Calculations on monoclinic Ti2CrF9 (C2) with r²SCAN+U yield a hydrostatic pressure coefficient of the energy gap of -23.9 meV/GPa, a theoretical dE_g/d ln V of 2.54 eV, a theoretical dE_g^dir/d ln V of 2.46 eV, a relative change in magnetic moment per unit volumetric strain, (dM/M)/(dV/V) of 0.13 and a bulk modulus B of 106 GPa.
Calculations on monoclinic W2BaO6 (C2/m) with r²SCAN+U yield a hydrostatic pressure coefficient of the energy gap of -12.7 meV/GPa, a theoretical dE_g/d ln V of 1.05 eV, a theoretical dE_g^dir/d ln V of 0.71 eV, a relative change in magnetic moment per unit volumetric strain, (dM/M)/(dV/V) of 0.11 and a bulk modulus B of 82.4 GPa.